{"formula": "free-standing (100) slab of antipolar orthorhombic (Pbca) ZrO2 with 6 cation layers", "case": "indexed on a 10.1 × 5.3 × 5.1 Å cell, with 2 × (O added as a peroxide) on each face per 27 Å² cell", "xc": "one-shot HSE06 on r2SCAN+rVV10 orbitals and geometries", "remark": "not checked against measurements; the bare film is only metastable", "oxygen adsorption energy E_ads per adatom in the peroxo configuration, with respect to the clean film and O2 (exothermic if negative) [eV]": 0.283, "shift in bulk-based ionization potential from the bare-slab value (averaged over both surfaces) [eV]": 1.67}
{"formula": "freestanding Hf0.5Zr0.5O2 membrane with (100) faces and 6 cation layers, derived from the polar oIII polymorph (Pca2_1)", "case": "polar axis c, Hf and Zr in alternate planes, with 4 H2O taken up on each face per 26 Å² cell", "xc": "PBEsol on r2SCAN+rVV10 geometries", "remark": "the same calculation in r2SCAN+rVV10 missed its lab check; the bare film is only metastable", "average adsorption energy E_ads per H2O molecule, referenced to the clean slab (negative if favourable) [eV]": -1.037}
{"formula": "freestanding HfO2 membrane with (010) faces and 6 cation layers, derived from the polar oIII polymorph (Pca2_1)", "case": "polar axis c, with 1 × (3 O replaced by 2 N) on each face per 26 Å² cell", "xc": "HSE06 on r2SCAN+rVV10 geometries", "remark": "not checked against measurements; the bare film is only metastable", "formation energy from the clean slab per 2 N substituted for 3 O (NH3 consumed, H2O released, negative if exothermic) [eV]": 4.537, "shift in bulk-based ionization potential from the bare-slab value (averaged over both surfaces) [eV]": -0.31}